triclinic MgHg₇Zn₈S₁₆ in P1 by r2SCANh → theoretical band gap with spin-orbit coupling 1.64 eV, density 5.73 g/cm³, energy above competing phases 47 meV/atom
CaCdO2 in Pnma by r2SCAN meta-GGA → energy of formation -2.16 eV per atom
hexagonal SrIn₂ in P6₃/mmc by r2SCAN+rVV10 → elongation of the equilibrium shape 1, flatness of the equilibrium shape 1.16, mean surface energy of the equilibrium shape 0.874 J/m², formation energy of a 5 nm particle -0.423 eV per atom, sphericity of the equilibrium shape 0.94
Nb2AlB6 in P6/mmm by DFT (PBEsol) → net moment 0.00 μB per atom
tetragonal Sc₅P₄Se in I4/m by r2SCAN meta-GGA → theoretical band gap 0.00 eV
Zr6ON in R32, (01-15) surface by r2SCAN meta-GGA → surface energy 2.04 J/m²
Pd16S7 in I-43m, (111) surface by RPBE → adsorption energy of O by RPBE 1.48 eV, adsorption energy of OH by RPBE 0.56 eV, adsorption energy of O less that of OH by RPBE 0.92 eV
tetragonal Zn₃BeO₄ in I-42m by r2SCAN meta-GGA → density 5.42 g/cm³, energy above competing phases 39 meV/atom, cohesive energy 4.38 eV/atom